Na4MnSbO6 (P1) | r2SCAN+U | effective mass of holes at an angle of 8° to [11̄0] 2.0 m₀ | effective mass of holes at an angle of 9° to [110] 14 m₀ | hole mass 12° off the ab-plane normal 15 m₀